First-principles data

Ir7OsNi2Fe2 (Cmm2)
functional: PBEsol
density of states N(E) averaged over approximately EF ± 0.4 eV: 1.109 states/eV per atom
electron spin polarization in an energy window around EF: 0.43 %
largest single-site spin moment (m_max): 2.455 μ_B

V3C (Cmcm)
functional: r2SCAN
lattice constant a: 2.983 Å
length of lattice vector b: 8.485 Å
c-axis lattice parameter: 6.806 Å
D_calc: 6.356 g/cm^3
average nearest-neighbour interatomic distance: 2.186 Å
closest interatomic contact involving vanadium: 2.138 Å